Task: estimate the PBEsol on HSE06 geometries result for carbon replacing oxygen in B4 ZnO (charge +1, spin 3/2, about C3v symmetry, nucleus: Zn with 4 O at 1.96 to 1.99 Å, 3.81 Å from the atom with the most spin, mean of 6 alike) (remark: this charge is never the stable one; the isotropic part lacks core polarization).
Answer: isotropic ⁶⁷Zn hyperfine coupling a -0.93 MHz and axial ⁶⁷Zn hyperfine coupling b (A∥ = a + 2b) 0.07 MHz

Task: estimate the optB88-vdW//rev-vdW-DF2 result for atomic H adsorbed on Mo(110) precovered with 2.7 CH2CHCH2 per nm² (1.12 nm² cell) (remark: the same calculation in rev-vdW-DF2 missed its lab check on clean surfaces).
Answer: formation energy (against H2(g)) -0.67 eV and change in adsorption energy from the clean surface (positive if weaker) 0.00 eV

Q: What does HSE06+rVV10 on r²SCAN+rVV10 geometries give for one Cu atom on suspended single-layer 1H-MoSe$_2$ with two vertically aligned Se vacancies, one per face (adatom at its adsorption site, supercell with 79 sheet atoms)?
A: The highest filled level relative to the vacuum (on the atom's side) is -5.21 eV and the lowest empty level relative to the vacuum (on the atom's side) is -4.08 eV.

Q: What does r²SCAN molecular dynamics give for one impact of a neutral 25 eV Ar atom on initially bare Si(100), with buckled dimers (p(2×2)), after adding 10.2 Cl per nm² (incident along the normal, on a line that passes 1.55 Å from Cl 0.7 Å below the top and 1.81 Å from Cl 1.9 Å below the top, slab at 0 K, depths below the host's highest atom, negative above it) (remark: one trajectory, not a mean)?
A: The distance from the projectile to its nearest atom (at 1.2 fs) is 3.66 Å, the distance from the projectile to its nearest atom (at 7.1 fs) is 3.09 Å, the distance from the projectile to its nearest atom (at 13 fs) is 2.55 Å, the distance from the projectile to its nearest atom (at 19.1 fs) is 2.12 Å, the distance from the projectile to its nearest atom (at 25.7 fs) is 1.97 Å and the distance from the projectile to its nearest atom (at 32.9 fs) is 2.17 Å.

Q: What does transition-state theory on optB88-vdW//r²SCAN+rVV10 give for the reaction [C2H2N3]* + Ru(tmm)(CO)3 → [C2H2N3]Ru(tmm)(CO)2* + CO (Ru(tmm)(CO)3 = tricarbonyl(trimethylenemethane)ruthenium) at a full inhibitor layer of 1,2,4-triazole (bound by triazole + NH2* → C2H2N3* + NH3; 3.4 per nm²), less one molecule per cell, on amorphous Si3N4 with 4.3 NH2 and 4.3 NH per nm² (1.16 nm² cell, gas at 10 Pa) (remark: not checked against measurements; from a constrained structure, not a true saddle; its edge-sharing tetrahedra may be unusually reactive; one patch of a glass that a learned potential made; the slab has a lower form; with estimated vibrations)?
A: The Arrhenius activation energy of the reaction from the adsorbed state (250 °C) is 1.05 eV, the log10 of the rate constant of the reaction from the adsorbed state in s⁻¹ (250 °C) is 3.4, the log10 of the reverse rate constant in s⁻¹ (250 °C) is 11.3 and the log10 of the reaction probability per collision (250 °C) is -6.0.

Task: estimate the ωB97M-V//ωB97X-D3(BJ) result for gaseous WCp(NO)⁺ (doublet, cation of: (cyclopentadienyl)(nitrosyl)tungsten) (remark: spin-contaminated).
Answer: electronic energy of the sextet relative to the doublet 0.33 eV and electronic energy of the quartet relative to the doublet 0.48 eV

Task: estimate the DFT-HSE06 result for an O vacancy (charge +1; the missing O was bonded to 2 In and 1 Ga; nearest metals In at 2.0 Å, In at 2.1 Å, Ga at 2.3 Å, Ga at 3.5 Å and In at 3.8 Å) in a-InGaZnO$_4$ obtained at a quenching rate of 270 K ps⁻¹ (remark: not checked against measurements; a learned potential made the glass).
Answer: energy relative to the mean of the two neighbouring charge states (positive if this form is never stable) 0.41 eV

Q: What does optB88-vdW//r²SCAN+rVV10 give for the reaction O-[C3H9Si]* + MoF6 → O-MoF5* + [C3H9Si]F at a full inhibitor layer of (dimethylamino)trimethylsilane (bound by SiMe3(NMe2) + H* → SiC3H9* + C2H7N; 2.8 per nm²), less one molecule per cell, on amorphous SiO$_2$ with 4.1 OH per 100 Å² of surface (1.45 nm² supercell) (remark: not checked against measurements; an unconfirmed saddle; one patch of a glass that a learned potential made; the slab has a lower form)?
A: The transition-state energy (relative to the separated reactants) is 1.13 eV and the activation barrier (from the adsorbed state) is 1.65 eV.

Task: estimate the ωB97M-V/SMD//B3LYP-D4 result for the intermediate in the aqueous cleavage of the Si-H bond of SiH(SiH3)2-H (a cluster model of silicon) by HF2⁻ (4 further explicit waters, etchant at 1 mol/L, associative path; at this point: adduct).
Answer: Si-H Wiberg bond order (bond to the leaving group) 0.78, intrinsic atomic orbital charge on the central Si 0.39 e, intrinsic atomic orbital charge on the leaving H -0.27 e and Si-F Wiberg bond order (new bond) 0.24

Q: What does r²SCAN on an unrelaxed geometry taken from a crystal give for gaseous Nb2(C6H7P)4Cl8 (C6H7P has SMILES Pc1ccccc1) (from the crystal with space group Pbca, 4 formula units per primitive cell)?
A: The energy of the S = 1 state relative to the S = 0 state is 179 kJ/mol, the energy of the S = 2 state relative to the S = 0 state is 502 kJ/mol and the energy of the S = 3 state relative to the S = 0 state is 830 kJ/mol.

Task: estimate the transition-state theory on CCSD(T)//PBE0-D3(BJ) result for the gas-phase reaction Mg(NEtMe)2 → MgH(NEtMe) + MeN=CHMe (remark: not checked against measurements; the saddle lies below the separated products).
Answer: log10 of the high-pressure rate constant in s⁻¹ (200 °C) -0.3, log10 of the high-pressure rate constant in s⁻¹ (300 °C) 2.1 and log10 of the high-pressure rate constant in s⁻¹ (400 °C) 3.9

Task: estimate the DFT-r2SCAN result for an O atom (bonded to 3 In; 2.79 Å from the defect) at an O vacancy holding two H (charge +2; as one H on metal and a hydroxyl; the missing O was bonded to 3 In; nearest metals In at 2.1 Å, In at 2.1 Å, In at 2.3 Å, In at 3.4 Å and In at 3.6 Å) in a-InZnO (In:Zn = 5:1) (remark: not checked against measurements; a learned potential made the glass; includes a lasting rearrangement of the glass; without the cell's charged background, about 0.2 eV higher per unit of positive charge; with the core hole its sign may differ).
Answer: initial-state O 1s binding-energy shift (relative to its element's mean in the defect-free film) 0.07 eV and initial-state O 1s binding-energy shift (relative to the same atom without the defect) 0.13 eV